* K2Na2Ag2SbBi (Pm): HSE06 energy of mixing from Na4Ag2SbBi and K4Ag2SbBi in the Amm2 structure 28.48 meV/atom
* K3NaAg2SbBi (Pm): HSE06 energy of mixing from Na4Ag2SbBi and K4Ag2SbBi in the Amm2 structure 13.92 meV/atom